Simulation summary

r2SCAN meta-GGA run on In5Hf4Mg [P4/mmm, No. 123], neutral In-on-Mg antisite defect (InMg), supercell of 40 atoms finished: mean outward NN displacement Δr around the defect = 0.047 Å, largest displacement magnitude among host-lattice atoms = 0.087 Å
GGA-PBEsol run on AlB2-type ScB2, N atom occupying a B lattice site (NB), 1 out of 16 finished: substitutional energy = 0.34 eV
GGA-PBEsol run on Cu2Ag2Co [Fmmm, No. 69] finished: DOS within ~0.4 eV of E_F = 0.704 states/eV per atom, spin polarization ratio near the Fermi energy = -58.30 %, largest local spin magnetic moment μ_spin = 1.541 μ_B
PBEsol+DMFT run on GaPt9V2 [P4/mmm, No. 123] finished: largest local d moment surviving at long times in the paramagnet = 1.084 μ_B, max. instantaneous d moment = 2.081 μ_B
r2SCAN meta-GGA run on Al4B2As3Sb3 [Cm, No. 8], Se atom occupying an As lattice site (SeAs) (next to 1 B), x_Se = 16.7% (remark: doubtful) finished: calculated max. energy gap near E_F = 0.425 eV
r2SCAN+D4 run on AgAu [P-3m1, No. 164], neutral vacant Au site (VAu), Au-rich environment, 36 atoms per supercell (remark: doubtful: it includes the strain energy of another functional's geometry) finished: E_form = 0.70 eV
BEEF-vdW run on SnAu2In2 [P2_1/m, No. 11] (remark: doubtful: it includes the strain energy of another functional's geometry) finished: formation energy from the elements = -0.10 eV per atom
SevenNet-0 (machine-learned potential) run on AlGa3SiO8 [Cm, No. 8], Cl atom occupying an O lattice site (ClO) (site 2 of 8), 1 out of 16 finished: substitutional energy = 4.32 eV
DFT-LDA run on rock-salt NbC [Fm-3m], Mg substituting for Nb, 1 in 16 (remark: doubtful: it includes the strain energy of another functional's geometry) finished: substitutional energy = 2.22 eV
r2SCAN+D3(BJ)-ATM run on ordered Hf0.5Ti0.5S0.5Se1.5 [C2/m, No. 12], sheet, 2-layer finished: electron affinity = 5.48 eV
HSE06 hybrid DFT run on YFeF6 [C2/m] finished: calculated E_g = 5.02 eV
HSE06 hybrid DFT run on PtCa6O8 [Fm-3m, No. 225], N atom occupying an O lattice site (NO) (6-fold site), 1 out of 32 (remark: doubtful) finished: calculated max. energy gap near E_F = 1.739 eV, calculated gap between the highest occupied and lowest unoccupied levels = 1.739 eV